| compound | symmetry | case | functional | remark | result |
|---|---|---|---|---|---|
| indium aluminum sulfide (InAlS₃) | R32, No. 155 | Zn-for-In substitution (Zn_In), 1 out of 6 | GGA-PBE | - | calculated largest gap near EF 1.356 eV; calculated E_LUMO − E_HOMO 0.000 eV |
| titanium vanadium molybdenum oxide (TiV₂MoO₁₀) | P4mm, No. 99 | Cl-for-O substitution (Cl_O) (next to 1 V), 5% Cl-doped | GGA-PBE | doubtful: the moment doesn't fit the electron count, so bands are partly filled on this k-mesh | net spin magnetization integrated over the cell 0.606 μB; maximum site-projected spin moment 0.071 μB |